Simulation summary

r²SCAN gives Sr2AlO3H (space group I4mm, no. 107) (at 6 GPa) a static dielectric constant ε0 of 10.

GGA-PBEsol predicts that Cs2Ga2BrCl5 (space group P1) has a static dielectric constant ε0 of 6.

GGA-PBEsol predicts that MgB2GeN4 (space group I-42m, no. 121) has a static dielectric constant ε0 of 11.

r²SCAN predicts that Ba2LaTaO6 (space group C2/m, no. 12) (under biaxial strain of -2% in the (001) plane) has a static dielectric constant ε0 of 32. Experiment gives unstrained Ba2LaTaO6 (phase not stated) a static permittivity of 37.1 (ceramic, microwave frequency).

r²SCAN gives Sr4PbSe5 (space group I4/m) (on the lattice of Sr4PbS5) a static dielectric constant ε0 of 15.

GGA-PBEsol gives ZnTaVO6 (space group P1, no. 1) a static dielectric constant ε0 of 11.

r²SCAN predicts that NaBa2AgBr6 (space group R3) (at 0.5 GPa) has a static dielectric constant ε0 of 7.

r²SCAN gives Mg2InSbN4 (space group Pmn21, no. 31) a static dielectric constant ε0 of 10.

GGA-PBEsol gives Mg3ZnS4 (space group I-42m, no. 121) a static dielectric constant ε0 of 7.

GGA-PBEsol gives Bi2SeO6 (space group Ccce) a static dielectric constant ε0 of 36.

r²SCAN predicts that In2Si2O7 (space group P21/c, no. 14) has a static dielectric constant ε0 of 9.

GGA-PBEsol predicts that BaSrCa2Zn2Te6 (space group Amm2, no. 38) has a static dielectric constant ε0 of 15.